DFT results

Calculations on AgAuZn3 [Cmcm] with DFT-r2SCAN yield an ε″ (interband, 3 eV) of 8.7 and an ε″ (interband, 5 eV) of 3.8.

Calculations on hexagonal CuGeYb [P6<sub>3</sub>/mmc, no. 194] with DFT-r2SCAN yield an ε″ (interband, 0.5 eV) of 45, an ε″ (interband, 0.75 eV) of 27, an ε″ (interband, 1 eV) of 19, an ε″ (interband, 1.25 eV) of 40, an ε″ (interband, 1.5 eV) of 33 and an ε″ (interband, 2 eV) of 15.

With r2SCAN+rVV10, we obtain for monoclinic Br<sub>3</sub>PS<sub>2</sub>Sr<sub>6</sub> [C2/m, no. 12] an ε″ (interband, 3 eV) of 1.8 and an ε″ (interband, 5 eV) of 2.9.

Calculations on BaMg2PdAl [P4/mmm] with DFT-r2SCAN yield an ε″ (interband, 3 eV) of 13 and an ε″ (interband, 5 eV) of 3.8.

With DFT-r2SCAN, we obtain for Y3MgO [Pm-3m] an ε″ (interband, 3 eV) of 9.1 and an ε″ (interband, 5 eV) of 3.1.

Calculations on orthorhombic NbRh<sub>6</sub>Zn<sub>5</sub> [Cmmm, no. 65] with DFT-r2SCAN yield an ε″ (interband, 0.5 eV) of 56, an ε″ (interband, 0.75 eV) of 33, an ε″ (interband, 1 eV) of 30, an ε″ (interband, 1.25 eV) of 26, an ε″ (interband, 1.5 eV) of 24 and an ε″ (interband, 2 eV) of 22.

With DFT-r2SCAN, we obtain for monoclinic CuSSe [P2/m, no. 10] an ε″ (interband, 0.5 eV) of 16, an ε″ (interband, 0.75 eV) of 17, an ε″ (interband, 1 eV) of 10, an ε″ (interband, 1.25 eV) of 5.6, an ε″ (interband, 1.5 eV) of 3.7 and an ε″ (interband, 2 eV) of 2.6.

Calculations on La2YHfAs4 [P2/m] with r2SCAN+rVV10 yield an ε″ (interband, 0.5 eV) of 2.9, an ε″ (interband, 0.75 eV) of 0.87, an ε″ (interband, 1 eV) of 0.56, an ε″ (interband, 1.25 eV) of 4.0, an ε″ (interband, 1.5 eV) of 6.6 and an ε″ (interband, 2 eV) of 9.3.

Calculations on orthorhombic Co<sub>2</sub>Pt [Cmcm, no. 63] with DFT-r2SCAN yield an ε″ (interband, 0.5 eV) of 55, an ε″ (interband, 0.75 eV) of 49, an ε″ (interband, 1 eV) of 45, an ε″ (interband, 1.25 eV) of 47, an ε″ (interband, 1.5 eV) of 48 and an ε″ (interband, 2 eV) of 30.

With DFT-r2SCAN, we obtain for Y2HfPt3Si4 [P-4m2] an ε″ (interband, 3 eV) of 12 and an ε″ (interband, 5 eV) of 8.2.

Calculations on Ti4ZnSnN2 [P-6m2] with DFT-r2SCAN yield an ε″ (interband, 0.5 eV) of 60, an ε″ (interband, 0.75 eV) of 40, an ε″ (interband, 1 eV) of 52, an ε″ (interband, 1.25 eV) of 34, an ε″ (interband, 1.5 eV) of 23 and an ε″ (interband, 2 eV) of 20.

With DFT-r2SCAN, we obtain for monoclinic AlGa<sub>4</sub>Zn [C2/c, no. 15] an ε″ (interband, 3 eV) of 8.3 and an ε″ (interband, 5 eV) of 1.7.

With DFT-r2SCAN, we obtain for orthorhombic Al<sub>3</sub>La<sub>2</sub>RhSi<sub>2</sub>Y [Amm2, no. 38] an ε″ (interband, 0.5 eV) of 12, an ε″ (interband, 0.75 eV) of 22, an ε″ (interband, 1 eV) of 17, an ε″ (interband, 1.25 eV) of 21, an ε″ (interband, 1.5 eV) of 22 and an ε″ (interband, 2 eV) of 25.

With DFT-r2SCAN, we obtain for tetragonal As<sub>2</sub>Co<sub>2</sub>La [P4/nmm, no. 129] an ε″ (interband, 0.5 eV) of 54, an ε″ (interband, 0.75 eV) of 31, an ε″ (interband, 1 eV) of 23, an ε″ (interband, 1.25 eV) of 16, an ε″ (interband, 1.5 eV) of 15 and an ε″ (interband, 2 eV) of 14.

With r2SCAN+rVV10, we obtain for triclinic As<sub>2</sub>AuSn<sub>4</sub> [P-1, no. 2] an ε″ (interband, 0.5 eV) of 79, an ε″ (interband, 0.75 eV) of 64, an ε″ (interband, 1 eV) of 53, an ε″ (interband, 1.25 eV) of 43, an ε″ (interband, 1.5 eV) of 36 and an ε″ (interband, 2 eV) of 25.

With DFT-r2SCAN, we obtain for tetragonal GaLaZn<sub>3</sub> [I4mm, no. 107] an ε″ (interband, 3 eV) of 12 and an ε″ (interband, 5 eV) of 8.7.